PBEsol (partly with r2SCAN force constants) + T-matrix and Boltzmann transport gives the Ge_{C} defect in 4H-carborundum (P6₃mc, No. 186) (polytype 4H, C h-site, defect charge +2, spin 2S = 2, no carrier-phonon scattering, orientational average) (remark: the same calculation in r2SCAN missed its lab check on dopants that give free carriers; the defect's scattering is probably a little low; leaves out scattering by the defect's spin or reorientation; rough, as it's largely extrapolated to long waves; rough, as its electronic state depends on the k-points; the force constants are rough; sensitive to a small gap between the defect's levels) a lattice thermal conductivity at 300 K for a defect concentration of 1 × 10²¹ cm⁻³ of 25.0 W/(m K).